[RPBE] NaMg3Al8 (P3m1), (0001) surface: adsorption energy of atomic hydrogen at the GGA-RPBE level = 0.07 eV
[r2SCAN] Er₂Ni₂In(010) slab (Cmmm): ΔE_F* (r2SCAN) = -2.723 eV
[the study of doping limits (r2SCAN+rVV10, against HSE06's band edges)] Pb₄SnTe₅ (R-3m): n-type dopability limit below the conduction-band minimum (CBM) = 0.30 eV, p-type Fermi-level pinning energy above the valence-band maximum = -0.27 eV
[r2SCAN] Cd4OF6 (P42/nmc): modulus of rigidity = 33 GPa, E = 89 GPa
[r2SCAN+rVV10] Ag₂HgGeTeS₃ (Cm), neutral V_{Ag}: M_tot(with vacancy) − M_tot(pristine) = 0.00 μB
[r2SCAN] pectolite (NaCa₂Si₃O₈(OH)), (100) surface: surface energy = 0.73 J m-2
[r2SCAN+U] Ca₈CrMo₁₅O₃₂ (C2/m): maximum atomic magnetic moment μ_max = 2.47 μB, volume magnetization μ0M = 0.00 T, energy gain of the FM state over the most stable alternative spin configuration = -73 meV per magnetic atom
[r2SCAN] thorium tetraboride(221) slab (P4/mbm): surface energy = 1.88 J m-2
[r2SCAN+rVV10] Sc₄C (P-3m1) (remark: the magnetic order is undecided): maximum atomic magnetic moment μ_max = 0.45 μB, volume magnetization μ0M = 0.16 T, Fermi-level spin polarization magnitude = 21 %, energy gain of the FM state over the most stable alternative spin configuration = 0.0 meV per magnetic atom
[r2SCAN] CaPdZn(101) slab (Pnma): electron work function = 2.84 eV
[r2SCAN] Ba2MgTeO6 (Fm-3m): calculated density = 6.46 g/cm3, ΔE vs. competing phases = -75 meV atom⁻¹, cohesion energy = 5.03 eV per atom
[r2SCAN+U] KMn₅(SeO₃)₆ (C2/c): calculated density = 4.08 g/cm3, ΔE vs. competing phases = -7 meV atom⁻¹
[r2SCAN] Sc₄Bi₃Te (Cmmm): bulk modulus K = 64 GPa
[r2SCAN] Mn₂FeAl₃ (P4/mmm): calculated density = 5.15 g/cm3, ΔE vs. competing phases = 17 meV atom⁻¹, cohesion energy = 3.94 eV per atom, density of states at the Fermi level = 0.48 per eV per atom
[r2SCAN] VCrAlC(10-10) slab (P-3m1): electron work function = 4.41 eV
[r2SCAN+U] MgVO₃ (P-1), element: O: E_f(V_O) at the surface = 3.88 eV